Computed values

atomic N adsorbed on TiN(111), with a full layer of O in the places of the next N, and H on one O in three, surface coverage 1.08 /nm²
functional: vdW-DF2
remark: an idealized termination; a bond of the surface opens
shortest N-Ti bond length between adsorbate and surface: 1.89 angstrom